{"formula": "MFM capacitor at 0 V (ferroelectric: Pca21 Hf0.5Zr0.5O2 (111), both electrodes: Pt (111))", "case": "6 cation planes thick, ordered alloy, fcc Pt strained to fit the film, abrupt single-domain model, polarization counted from cubic fluorite, with 1/2 N added for each outermost cation at its top interface, polarized toward the top interface", "xc": "PBEsol on r2SCAN+rVV10 geometries", "remark": "not checked against measurements; an electrode reconstructed", "out-of-plane electric field in the film (negative if it opposes the polarization) [MV/cm]": -1.8}
{"formula": "ferroelectric Pca2_1 Hf0.5Zr0.5O2(001) film sandwiched between Mo(110) electrodes under short-circuit conditions", "case": "abrupt-interface single-domain slab with 8 cation planes, ordered cation arrangement, film lattice imposed in plane on bcc Mo, zero of polarization at cubic fluorite, 1/2 O inserted at the top interface per topmost cation, P toward the top electrode", "xc": "RPBE on r2SCAN+rVV10 geometries", "remark": "not checked against measurements", "out-of-plane electric field in the film (negative if it opposes the polarization) [MV/cm]": 0.0}